antiperovskite Ni$_{3}$CdN by r2SCAN → magnetic moment per atom 0.0 μB/atom
GaTe(023) (Cmc2$_{1}$, #36) by r²SCAN+D4 (remark: perhaps lowered by a distortion) → surface energy σ 0.3 J m⁻²